DFT results

orthorhombic TaTi2MoP4 (space group Pmm2); PBEsol; density of states within about 0.2 eV of the Fermi level 0.640 states/eV per atom; spin polarisation near the Fermi level -14.11 %; shear modulus (Hill average) 108.7 GPa; Young's modulus (Hill average) 271.0 GPa; largest spin moment on one atom 0.200 μB; Poisson's ratio (Hill average) 0.246
SnPtS2SeTe (space group P1); vdW-DF3-opt1 (remark: doubtful: it includes the strain energy of another functional's geometry); formation energy -0.4 eV per atom